β-Si3N4 [P63/m], magnesium–oxygen complex (Mg_Si–O_i) / HSE06 (remark: the host may rearrange around Mg_Si–O_i(-4); Mg_Si–O_i(-4) may not be converged; Mg_Si–O_i can rearrange into a lower defect; the host may rearrange around O_i(-2)) / association energy (positive means attraction) for (Mg_Si–O_i)[-4] from Mg_Si[-2] + O_i[-2] -1.33 eV
O3 Se1 Zn1 [Pnma], fluorine atom occupying an oxygen lattice site (F_O), 8d site (0.19, 0.08, 0.37), growth conditions most favorable to the defect / r2SCAN with HSE06 band edges / defect formation energy at mid-gap 1.69 eV
Ti2O3 [Immm], (011) surface, ending in O over Ti, O and Ti, from the bulk band edges / r2SCAN+U / ionization potential (IP) 3.60 eV
Cu2Al2SeS3 [C2], (20-1) surface, ending in S over Al, from the bulk band edges / HSE06 / electron affinity 3.49 eV
Hf1 I6 Pb1 [C2/m] / r2SCAN+rVV10 / shortest Hf–I distance 2.82 Å / shortest Pb–I distance 3.18 Å
Heusler Cu2TiIn (111) surface, terminated by Cu over Ti and, on the other side, terminated by In over Cu / r²SCAN / average surface energy 1.75 J m⁻² / directionally averaged mean tensile surface stress f 1.7 N/m
Ta3TeI3Br4 [P3m1] / r2SCAN+rVV10 / formation energy from the elements -0.78 eV atom⁻¹
monoclinic ZrO2 [P21/c], scandium atom occupying a zirconium lattice site (Sc_Zr), under the most favorable growth conditions for the defect / r2SCAN with HSE06 band edges / E_form at the VBM (q = +2) 0.36 eV / E_form at the VBM (q = +1) 1.07 eV / E_form at the VBM (q = 0) 1.80 eV / E_form at the VBM (q = -1) 2.56 eV
Se8 Sr1 Zr4 (10-11) surface [R-3m], terminated by 2 Se over 2 Zr and, on the other side, terminated by 2 Se over SrZr2 / r2SCAN+rVV10 / average surface energy 0.70 J m⁻² / directionally averaged mean tensile surface stress f 1.0 N/m
Ca4 N4 Ti1 (001) surface [P-1], terminated by Ca over CaN / r²SCAN / occupied surface-state energy relative to the VBM 0.11 eV / depth of empty surface states below the conduction band minimum 0.92 eV / average surface stress (fxx + fyy)/2 (positive in tension) -0.3 N/m
Au1 In1 O2 (11-20) surface [R-3m], terminated by Au1 In1 O2 over Au1 In1 O2 / r²SCAN / surface energy per unit area 1.04 J m⁻²
tilasite (CaMg(AsO4)F), calcium-site vacancy (V_Ca) / r2SCAN with HSE06 band edges / no-phonon line energy for electron trapping by the defect in charge state -1 3.99 eV / Franck–Condon relaxation energy on electron trapping by the -1 charge state 1.61 eV / average phonon energy ⟨ħω⟩ for electron trapping at a defect of charge -1 59 meV / lower bound on the Huang–Rhys factor S for electron capture in charge state -1 27.2 / classical CC-diagram barrier to nonradiative electron trapping by a defect of charge -1 0.88 eV / Eem (radiative e⁻ capture, initial charge -1) 2.38 eV